Computed values

Ba₂Cu₂P₂Te₂O₁₃ (C2/c), Cu–Te antisite pair, charge: 0 / r2SCAN meta-GGA / formation energy of a close antisite pair: 2.70 eV
bismuth tin oxide (Bi₁₂SnO₂₀) (I23), Bi–Sn antisite pair, charge: 0 / r2SCAN meta-GGA / formation energy of a close antisite pair: 1.09 eV